Within BEEF-vdW, a neutral vacant Hg site (Va(Hg)) (site 1 of 3) in CdHg3Zn4S8 (P3m1) (48-atom cell, μ_i = μ_i(pure element)) (remark: doubtful: it includes the strain energy of another functional's geometry) is found to have an energy of formation of 1.18 eV.
A neutral Zn self-interstitial (Zn(i)) in La2Pd3Zn6 (P31m) (33-atom cell, μ_i = μ_i(pure element)) was studied in MS0 (remark: doubtful: it includes the strain energy of another functional's geometry), where its energy of formation equals 0.65 eV.